Simulation summary

At the r²SCAN level, As2O3 (P21, monoclinic) shows an ε_inf of 3.65.
According to r²SCAN, Ruddlesden-Popper Ba2SnO4 (I4/mmm) has an ε_inf of 3.99, a lowest optical phonon frequency at Γ of 91 cm-1 and a top of the phonon spectrum at Γ with the LO–TO correction applied of 665 cm-1.
At the HSE level, beta-LaSc3(BO3)4 (R32, rhombohedral) shows an ε_inf of 3.29, a lowest optical phonon frequency at Γ of 45 cm-1 and a top of the phonon spectrum at Γ with the LO–TO correction applied of 1438 cm-1.
According to r²SCAN, BaCa2O3 (P-3m1, trigonal) has an ε_inf of 3.77, a lowest optical phonon frequency at Γ of 81 cm-1 and a top of the phonon spectrum at Γ with the LO–TO correction applied of 515 cm-1.
At the r²SCAN level, CdI2-type HfS2 shows an ε_inf of 7.51. In experiments on HfS2 (P-3m1), the electronic permittivity is 5.3 (CdI2 type, in the basal plane, 298 K, infrared reflectance).
According to HSE06, on the structure from r2SCAN, IrSi7O16 (C2, monoclinic) has an ε_inf of 2.41.
According to r²SCAN, BaSrO2 (R-3m, rhombohedral) has an ε_inf of 3.74, a lowest optical phonon frequency at Γ of 77 cm-1 and a top of the phonon spectrum at Γ with the LO–TO correction applied of 439 cm-1.
According to r²SCAN, Hf3SnO8 (P-1, triclinic) has an ε_inf of 4.49, a lowest optical phonon frequency at Γ of 81 cm-1 and a top of the phonon spectrum at Γ with the LO–TO correction applied of 791 cm-1.